With B2GP-PLYP-D3(BJ)//ωB97X-D3(BJ), we obtain for the gas-phase ion-pair formation e⁻ + CrO2H(OiPr) → CrO2H⁻ + OiPr⁺ (rearranged) + e⁻ (remark: not checked against measurements; the double hybrid and the other functionals disagree) a thermodynamic threshold energy at 0 K of 7.76 eV.

With RPBE at r²SCAN's lattice, we obtain for the C–H complex (C_Si–Hᵢ) in beta-Si₃N₄ (q = -3, point group C1) (remark: further local modes may be missing) a carbon–hydrogen bond distance in the defect center of 1.076 Å.